{"formula": "trigonal La2 O3", "sg": "P-3m1", "case": "pressure: 8 GPa", "xc": "DFT-PBEsol", "lowest optical phonon at the zone centre (negative if imaginary) [cm⁻¹]": 114.4, "mean electronic relative permittivity": 5.006, "long-wavelength refractive index (mean over directions)": 2.237, "birefringence (extraordinary less ordinary index)": -0.003, "measured": "La2 O3 (P-3m1) at ambient pressure: electronic permittivity = 4 (refractive index squared), refractive index = 1.89 (at 2000 nm)"}
{"formula": "tetragonal ordered AlP0.8As0.2", "sg": "I-4", "case": "pressure: 1.5 GPa", "xc": "DFT (r2SCAN)", "lowest optical phonon at the zone centre (negative if imaginary) [cm⁻¹]": 147.9, "mean lattice thermal conductivity at 300 K [W/(m K)]": 50.68, "lattice thermal conductivity across the c axis at 300 K [W/(m K)]": 50.60, "lattice thermal conductivity along the c axis at 300 K [W/(m K)]": 50.84, "mean lattice thermal conductivity at 300 K with a single isotope of each element [W/(m K)]": 50.68}